Calculated properties

C₄₀H₆₀N₂O₆ (#2), at 2 GPa by rVV10 (remark: without LO-TO splitting) → highest phonon wavenumber at q = 0 (without LO–TO splitting) 3171 cm^-1
In₂Sb₇ (#162) by MACE-MPA-0 (machine-learned potential) (remark: without LO-TO splitting) → highest phonon wavenumber at q = 0 (without LO–TO splitting) 111 cm^-1
C₁₀H₈Cl₂F₂N₂Pt (#2), at 0.5 GPa by r2SCAN+D3(BJ) (remark: without LO-TO splitting) → highest phonon wavenumber at q = 0 (without LO–TO splitting) 3240 cm^-1
LaInSeTe (#160) by BLYP (remark: without LO-TO splitting) → highest phonon wavenumber at q = 0 (without LO–TO splitting) 136 cm^-1
BaNiS₃ (#194) by PET-OMat-S (machine-learned potential) (remark: without LO-TO splitting) → highest phonon wavenumber at q = 0 (without LO–TO splitting) 338 cm^-1
TaPd₈ (#139) by GGA-PBEsol (remark: without LO-TO splitting) → highest phonon wavenumber at q = 0 (without LO–TO splitting) 219 cm^-1
ScMn2In4 (I4/mmm) by GGA-PBEsol (remark: without LO-TO splitting) → highest phonon wavenumber at q = 0 (without LO–TO splitting) 214 cm^-1
W2AuSe4 (Fd-3m) by GGA-PBEsol (remark: without LO-TO splitting) → highest phonon wavenumber at q = 0 (without LO–TO splitting) 267 cm^-1